compound & space group & case & functional & remark & surface energy [J/m2] \\
\hline
(11$\bar{2}$0)-oriented Ru$_2$IrCo$_4$ surface & No. 160 & d$_{slab}$ = 5.2 Å & MACE-MPA-0 (machine-learned potential) & - & 2.39 \\
(001)-oriented ZnInGa surface & No. 12 & d$_{slab}$ = 11.9 Å & PET-OMAD-S (machine-learned potential) & - & 0.76 \\
(10$\bar{1}$0)-oriented ScHfP$_2$ surface & No. 166 & d$_{slab}$ = 10.6 Å & HSE06 & doubtful: it includes the strain energy of another functional's geometry & 2.12 \\
Au8Al & C2/m & (100) surface, 13.2 Å film & PBEsol & - & 1.18 \\